HSE06 run on Ag₃PSe₄ (space group I4̄2m), Zn at the Ag position (site 1 of 2), 1 in 12 (remark: doubtful: it includes the strain energy of another functional's geometry) finished: substitution energy E_sub = 0.3 eV
rVV10 run on Hf₂TaS₄Se₂ (space group C2/m), two-dimensional crystal, 4 layers finished: electronic density of states near the Fermi level (within about 0.2 eV) = 0.360 states/eV per atom
PET-OMat-S (machine-learned potential) run on HfZrCoSi₂ (space group C2/m) finished: lowest optical phonon frequency at Γ (imaginary shown as negative) = 98.81 1/cm
BEEF-vdW run on BaAu₄As₂, (100) thin film, about 12 Å thick (on the ordered crystal's own axes), with Ag for the outermost Au finished: work function = 3.6 eV
rev-vdW-DF2 run on InAu₂Sb(1 1 0) surface (space group P4/mmm), 5.6 Å film (remark: doubtful) finished: electronic density of states near the Fermi level (within about 0.2 eV) = 0.441 states/eV per atom
GGA-PBEsol run on LaTa2Fe3 (space group P4/mmm) finished: lowest optical phonon frequency at Γ (imaginary shown as negative) = 54.29 1/cm
r²SCAN run on PdTl₂F₆ (space group P3̄m1) finished: formation energy from the elements = -1.8 eV/atom
AM05 run on LiCu2SbSe4 (space group I-42m), Pb substituting for Sb, 1 in 4 (remark: doubtful: it includes the strain energy of another functional's geometry) finished: substitution energy E_sub = -0.1 eV